DFT results

Ta2VN3 in P-62m, (10-11) surface, 7.2 Å film
functional: PBEsol
WF: 4.0 eV

Al2GaCa3Sb in Imm2, (100) facet, film thickness 10.8 Å
functional: LDA
WF: 3.6 eV

orthorhombic platinum silicide, (100) facet, film thickness 11.2 Å
functional: PBEsol
WF: 5.0 eV
lab value: PtSi (Pnma): work function = 5.4 eV (approximate mid-value of reported values)

PtPd3Te4 in P-3m1, (10-10) facet, film thickness 7.2 Å
functional: PBEsol
WF: 4.7 eV

stage-1 LiC6, (10-10) facet, film thickness 7.5 Å
functional: MS2
WF: 5.7 eV

NbWMo in Fmm2, (100) surface, 4.8 Å film
functional: PBE
WF: 3.4 eV

TiTaSi4 in P21/m, (010) surface, 5.3 Å film
functional: RPBE
WF: 4.3 eV

ZnCu6 in R-3m, (11-20) facet, film thickness 3.8 Å
functional: PBEsol
WF: 4.3 eV

ruthenium dioxide (RuO2) in P4_2/mnm, (001) facet, film thickness 9.3 Å
functional: PBEsol
WF: 4.4 eV
lab value: RuO2 (P42/mnm): work function = 4.8 eV

cadmium selenide (CdSe), (110) film, with a thickness of about 8 Å
functional: PBE
WF: 5.0 eV

rock-salt cadmium oxide, (001) facet, film thickness 7.1 Å
functional: PBEsol
remark: doubtful
WF: 5.0 eV

TiGeSi in Imm2, (010) surface, 5.2 Å film
functional: PBE
WF: 4.2 eV

ZrPI, point defect Te(I) in a sheet, 25% Te-doped
functional: PBE
remark: doubtful
WF: 6.3 eV

Zr4CN in Cmmm, (010) facet, film thickness 11.5 Å
functional: PBE
WF: 3.1 eV

nickel antimony sulfide (NiSbS) in P2_13, (001) facet, film thickness 11.7 Å
functional: PBE
WF: 4.6 eV

Al2Ga in Immm, (001) facet, film thickness 8.7 Å
functional: r2SCAN
WF: 4.0 eV